Computed values

Formula & Case & Theory & ²⁷Al quadrupolar coupling constant [MHz] & Spin density integrated over the atom's Voronoi cell [electrons] \\
\hline
2H-AlN & complex of substitutional Li on the Al site and substitutional Hf on the Al site, charge 0, spin 1/2, about C1 symmetry, nucleus: Al with 4 N at 1.87 to 1.89 Å, 1.89 Å from the atom with the most spin, the higher in isotropic coupling's size of 2 such & r²SCAN on HSE06 geometries & 3.57 & -0.004 \\